HgF2 (Fm-3m) (at 10 GPa) was studied in PBE+D3(BJ) (remark: doubtful), where its static dielectric constant equals 9.0.
Cu5 In3 O4 (#12) was studied in DFT-PBEsol, where its lattice constant a equals 10.16 Å, its lattice constant b equals 5.829 Å, its lattice constant c equals 7.665 Å, its density equals 6.205 g/cm³, its mean distance to the nearest neighbour equals 1.978 Å and its β of the conventional cell equals 121.2 °.
Within DFT-PBE, γ-Ge3N4 (Fd-3m) (remark: doubtful: the result may have an error that comes from the set-up or the analysis) is found to have an electron effective mass of 0.32 m_e.
An atomically thin sheet of Nb1 S2 was studied in DFT-PBEsol, where its density of states within about 0.2 eV of the Fermi level equals 0.591 states/eV per atom.
Within PW91, O1 Pb6 (#163) is found to have a density of states within about 0.4 eV of the Fermi level of 0.454 states/eV per atom.
LuAuGe (P63mc) was studied in DFT-r2SCAN (remark: doubtful), where its density of states within about 0.2 eV of the Fermi level equals 0.107 states/eV per atom.
Ag1 Co1 Cu2 (#191) was studied in MACE-MPA-0 (machine-learned potential), where its volume equals 16.6 Å³/atom.
S5 Se3 Ti4 (#156) was studied in GFN1-xTB (tight binding) (remark: doubtful: it relaxed to a cell whose proportions differ from the given one's by over 8%), where its density of states within about 0.4 eV of the Fermi level equals 0.811 states/eV per atom.